According to DFT (r2SCAN), K2GeO6H6 [No. 148] has a m*_DOS (electrons) of 0.44 mₑ, a conduction band effective density of states N_c at 300 K of 7.3e+18 cm⁻³, a CB1–CB2 separation of 3.26 eV, a valence-band hole effective mass of 9.8 mₑ, a hole DOS mass m_dh of 21 mₑ and an effective density of states at the valence band edge at 300 K of 2.3e+21 cm⁻³.
At the r²SCAN+rVV10 level, Cd2Rb2SeS2 [No. 12] shows a m*_DOS (electrons) of 0.27 mₑ, a conduction band effective density of states N_c at 300 K of 3.5e+18 cm⁻³, a CB1–CB2 separation of 1.76 eV, a valence-band hole effective mass of 1.2 mₑ, a hole DOS mass m_dh of 3.2 mₑ and an effective density of states at the valence band edge at 300 K of 1.5e+20 cm⁻³.
According to r²SCAN+rVV10, PuCaCl6 [No. 148] has a m*_DOS (electrons) of 11 mₑ, a conduction band effective density of states N_c at 300 K of 8.9e+20 cm⁻³, a spacing of the two lowest conduction bands in the spin channel of the CBM of 0.31 eV, an E_CBM(opposite spin) − E_CBM of 1.05 eV, a valence-band hole effective mass of 3.6 mₑ and a hole DOS mass m_dh of 2.4 mₑ.
According to r²SCAN+rVV10, CsSbBr6 [No. 12] has a m*_DOS (electrons) of 0.51 mₑ, a conduction band effective density of states N_c at 300 K of 9.1e+18 cm⁻³, a CB1–CB2 separation of 3.77 eV, a valence-band hole effective mass of 2.3 mₑ, a hole DOS mass m_dh of 5.7 mₑ and an effective density of states at the valence band edge at 300 K of 3.5e+20 cm⁻³.
At the r²SCAN+rVV10 level, C12H9ClN2O4 [No. 2] shows a m*_DOS (electrons) of 3.3 mₑ, a conduction band effective density of states N_c at 300 K of 1.5e+20 cm⁻³, a CB1–CB2 separation of 0.03 eV, a valence-band hole effective mass of 1.7 mₑ, a hole DOS mass m_dh of 2.2 mₑ and an effective density of states at the valence band edge at 300 K of 7.9e+19 cm⁻³.
According to DFT (r2SCAN), breathing pyrochlore Cr4InLiS8 has a m*_DOS (electrons) of 0.19 mₑ, a conduction band effective density of states N_c at 300 K of 2e+18 cm⁻³, a spacing of the two lowest conduction bands in the spin channel of the CBM of 0.76 eV, an E_CBM(opposite spin) − E_CBM of 0.39 eV, a valence-band hole effective mass of 4.6 mₑ and a hole DOS mass m_dh of 11 mₑ.
According to r²SCAN+rVV10, ScSrTlCl6 [No. 163] has a m*_DOS (electrons) of 5.3 mₑ, a conduction band effective density of states N_c at 300 K of 3.1e+20 cm⁻³, a CB1–CB2 separation of 0.01 eV, a valence-band hole effective mass of 0.88 mₑ, a hole DOS mass m_dh of 0.85 mₑ and an effective density of states at the valence band edge at 300 K of 2e+19 cm⁻³.
At the DFT (r2SCAN) level, AgZn2WO6 [C2/m] shows a m*_DOS (electrons) of 8.1 mₑ, a conduction band effective density of states N_c at 300 K of 5.8e+20 cm⁻³, a spacing of the two lowest conduction bands in the spin channel of the CBM of 1.65 eV, a valence-band hole effective mass of 8.3 mₑ, a hole DOS mass m_dh of 5.9 mₑ and an effective density of states at the valence band edge at 300 K of 3.6e+20 cm⁻³.
According to DFT (r2SCAN), MnThSe3 [Cmcm] has a m*_DOS (electrons) of 1.2 mₑ, a conduction band effective density of states N_c at 300 K of 3.4e+19 cm⁻³, a spacing of the two lowest conduction bands in the spin channel of the CBM of 0.41 eV, a valence-band hole effective mass of 0.50 mₑ, a hole DOS mass m_dh of 0.61 mₑ and an effective density of states at the valence band edge at 300 K of 1.2e+19 cm⁻³.
At the r²SCAN+rVV10 level, K2Cu2TiTe4 [C222] shows a m*_DOS (electrons) of 0.91 mₑ, a conduction band effective density of states N_c at 300 K of 2.2e+19 cm⁻³, a CB1–CB2 separation of 0.33 eV, a valence-band hole effective mass of 0.66 mₑ, a hole DOS mass m_dh of 0.69 mₑ and an effective density of states at the valence band edge at 300 K of 1.4e+19 cm⁻³.
According to DFT (r2SCAN), MgTlF5 [No. 15] has a m*_DOS (electrons) of 0.63 mₑ, a conduction band effective density of states N_c at 300 K of 1.3e+19 cm⁻³, a CB1–CB2 separation of 1.76 eV, a valence-band hole effective mass of 10 mₑ, a hole DOS mass m_dh of 19 mₑ and an effective density of states at the valence band edge at 300 K of 2.1e+21 cm⁻³.
According to r²SCAN+rVV10, CsTlAg2I4 [I222] has a m*_DOS (electrons) of 2.9 mₑ, a conduction band effective density of states N_c at 300 K of 1.3e+20 cm⁻³, a CB1–CB2 separation of 1.17 eV, a valence-band hole effective mass of 0.82 mₑ, a hole DOS mass m_dh of 0.90 mₑ and an effective density of states at the valence band edge at 300 K of 2.2e+19 cm⁻³.
According to DFT (r2SCAN), Rh2Ba3H12 [No. 164] has a m*_DOS (electrons) of 3.0 mₑ, a conduction band effective density of states N_c at 300 K of 1.3e+20 cm⁻³, a CB1–CB2 separation of 0.75 eV, a valence-band hole effective mass of 8.8 mₑ, a hole DOS mass m_dh of 12 mₑ and an effective density of states at the valence band edge at 300 K of 1.1e+21 cm⁻³.
According to r²SCAN+rVV10, C18H14N4O2S [No. 2] has a m*_DOS (electrons) of 8.8 mₑ, a conduction band effective density of states N_c at 300 K of 6.6e+20 cm⁻³, a CB1–CB2 separation of 0.07 eV, a valence-band hole effective mass of 5.8 mₑ, a hole DOS mass m_dh of 6.5 mₑ and an effective density of states at the valence band edge at 300 K of 4.2e+20 cm⁻³.
According to DFT (r2SCAN), Na2CrTi2S6 [C2/m] has a m*_DOS (electrons) of 1.6 mₑ, a conduction band effective density of states N_c at 300 K of 5e+19 cm⁻³, a spacing of the two lowest conduction bands in the spin channel of the CBM of 0.13 eV, an E_CBM(opposite spin) − E_CBM of 0.13 eV, a valence-band hole effective mass of 1.6 mₑ and a hole DOS mass m_dh of 3.3 mₑ.
At the DFT (r2SCAN) level, ScMg6LiO8 [No. 123] shows a m*_DOS (electrons) of 2.1 mₑ, a conduction band effective density of states N_c at 300 K of 7.7e+19 cm⁻³, a CB1–CB2 separation of 0.13 eV, a valence-band hole effective mass of 2.2 mₑ, a hole DOS mass m_dh of 2.2 mₑ and an effective density of states at the valence band edge at 300 K of 8.1e+19 cm⁻³.
At the r²SCAN+rVV10 level, ScRb3Sb2 [No. 72] shows a m*_DOS (electrons) of 0.74 mₑ, a conduction band effective density of states N_c at 300 K of 1.6e+19 cm⁻³, a CB1–CB2 separation of 0.26 eV, a valence-band hole effective mass of 0.87 mₑ, a hole DOS mass m_dh of 1.5 mₑ and an effective density of states at the valence band edge at 300 K of 4.7e+19 cm⁻³.
At the DFT (r2SCAN) level, NbInSrBaO6 [No. 216] shows a m*_DOS (electrons) of 7.8 mₑ, a conduction band effective density of states N_c at 300 K of 5.5e+20 cm⁻³, a CB1–CB2 separation of 0.00 eV, a valence-band hole effective mass of 2.1 mₑ, a hole DOS mass m_dh of 6.4 mₑ and an effective density of states at the valence band edge at 300 K of 4.1e+20 cm⁻³.
According to r²SCAN+U, MnAuO3 [P21/m] has a m*_DOS (electrons) of 3.2 mₑ, a conduction band effective density of states N_c at 300 K of 1.5e+20 cm⁻³, a spacing of the two lowest conduction bands in the spin channel of the CBM of 0.29 eV, a valence-band hole effective mass of 5.6 mₑ, a hole DOS mass m_dh of 5.0 mₑ and an effective density of states at the valence band edge at 300 K of 2.8e+20 cm⁻³.
At the r²SCAN+rVV10 level, C17H23NO4 [No. 1] shows a m*_DOS (electrons) of 3.0 mₑ, a conduction band effective density of states N_c at 300 K of 1.3e+20 cm⁻³, a CB1–CB2 separation of 0.34 eV, a valence-band hole effective mass of 31 mₑ, a hole DOS mass m_dh of 17 mₑ and an effective density of states at the valence band edge at 300 K of 1.8e+21 cm⁻³.
According to r²SCAN+rVV10, Na3PuSb2Te6 [C2/m] has a m*_DOS (electrons) of 8.4 mₑ, a conduction band effective density of states N_c at 300 K of 6.1e+20 cm⁻³, a spacing of the two lowest conduction bands in the spin channel of the CBM of 0.00 eV, an E_CBM(opposite spin) − E_CBM of 0.70 eV, a valence-band hole effective mass of 0.58 mₑ and a hole DOS mass m_dh of 1.3 mₑ.
According to r²SCAN+rVV10, In2BaP2 [No. 166] has a m*_DOS (electrons) of 0.20 mₑ, a conduction band effective density of states N_c at 300 K of 2.2e+18 cm⁻³, a CB1–CB2 separation of 0.58 eV, a valence-band hole effective mass of 0.16 mₑ, a hole DOS mass m_dh of 0.23 mₑ and an effective density of states at the valence band edge at 300 K of 2.7e+18 cm⁻³.
At the r²SCAN+rVV10 level, C13H18N4O2S [P-1] shows a m*_DOS (electrons) of 9.4 mₑ, a conduction band effective density of states N_c at 300 K of 7.2e+20 cm⁻³, a CB1–CB2 separation of 0.01 eV, a valence-band hole effective mass of 25 mₑ, a hole DOS mass m_dh of 9.1 mₑ and an effective density of states at the valence band edge at 300 K of 6.9e+20 cm⁻³.
According to r²SCAN+rVV10, Mg2NaK3Cl8 [No. 164] has a m*_DOS (electrons) of 0.45 mₑ, a conduction band effective density of states N_c at 300 K of 7.5e+18 cm⁻³, a CB1–CB2 separation of 1.95 eV, a valence-band hole effective mass of 3.9 mₑ, a hole DOS mass m_dh of 5.4 mₑ and an effective density of states at the valence band edge at 300 K of 3.2e+20 cm⁻³.
According to DFT (r2SCAN), CsAsF6 [R-3] has a m*_DOS (electrons) of 0.90 mₑ, a conduction band effective density of states N_c at 300 K of 2.1e+19 cm⁻³, a CB1–CB2 separation of 3.98 eV, a valence-band hole effective mass of 48 mₑ, a hole DOS mass m_dh of 46 mₑ and an effective density of states at the valence band edge at 300 K of 7.9e+21 cm⁻³.
At the r²SCAN+rVV10 level, RbCmSe2 [R-3m] shows a m*_DOS (electrons) of 1.2 mₑ, a conduction band effective density of states N_c at 300 K of 3.1e+19 cm⁻³, a spacing of the two lowest conduction bands in the spin channel of the CBM of 0.33 eV, a valence-band hole effective mass of 0.78 mₑ, a hole DOS mass m_dh of 1.2 mₑ and an effective density of states at the valence band edge at 300 K of 3.5e+19 cm⁻³.
At the r²SCAN+rVV10 level, PH4I [No. 129] shows a m*_DOS (electrons) of 0.85 mₑ, a conduction band effective density of states N_c at 300 K of 2e+19 cm⁻³, a CB1–CB2 separation of 0.00 eV, a valence-band hole effective mass of 1.8 mₑ, a hole DOS mass m_dh of 3.0 mₑ and an effective density of states at the valence band edge at 300 K of 1.3e+20 cm⁻³.
At the DFT (r2SCAN) level, alpha-Ga4GeO8 [C2/m] shows a m*_DOS (electrons) of 0.29 mₑ, a conduction band effective density of states N_c at 300 K of 3.8e+18 cm⁻³, a CB1–CB2 separation of 2.70 eV, a valence-band hole effective mass of 5.3 mₑ, a hole DOS mass m_dh of 7.0 mₑ and an effective density of states at the valence band edge at 300 K of 4.6e+20 cm⁻³.
According to DFT (r2SCAN), Li2NaSb [No. 225] has a m*_DOS (electrons) of 0.63 mₑ, a conduction band effective density of states N_c at 300 K of 1.3e+19 cm⁻³, a CB1–CB2 separation of 1.64 eV, a valence-band hole effective mass of 0.43 mₑ, a hole DOS mass m_dh of 1.5 mₑ and an effective density of states at the valence band edge at 300 K of 4.8e+19 cm⁻³.
According to r²SCAN+rVV10, C12H12N4O3 [No. 2] has a m*_DOS (electrons) of 3.1 mₑ, a conduction band effective density of states N_c at 300 K of 1.3e+20 cm⁻³, a CB1–CB2 separation of 0.32 eV, a valence-band hole effective mass of 4.0 mₑ, a hole DOS mass m_dh of 6.0 mₑ and an effective density of states at the valence band edge at 300 K of 3.6e+20 cm⁻³.
At the DFT (r2SCAN) level, NH4MnAs3S6 [No. 146] shows a m*_DOS (electrons) of 5.3 mₑ, a conduction band effective density of states N_c at 300 K of 3e+20 cm⁻³, a spacing of the two lowest conduction bands in the spin channel of the CBM of 0.02 eV, a valence-band hole effective mass of 5.6 mₑ, a hole DOS mass m_dh of 5.9 mₑ and an effective density of states at the valence band edge at 300 K of 3.6e+20 cm⁻³.
At the r²SCAN+U level, V2OF5 [No. 1] shows a m*_DOS (electrons) of 7.0 mₑ, a conduction band effective density of states N_c at 300 K of 4.7e+20 cm⁻³, a spacing of the two lowest conduction bands in the spin channel of the CBM of 0.13 eV, an E_CBM(opposite spin) − E_CBM of 0.26 eV, a valence-band hole effective mass of 14 mₑ and a hole DOS mass m_dh of 15 mₑ.